Simulation summary

Within HSE06+D3, InSb3SeSTe4 (space group Pm, No. 6) is found to have an InSb3S2Te4–InSb3Se2Te4 mixing energy (Pm endmembers as reference) of 2.627 meV atom⁻¹.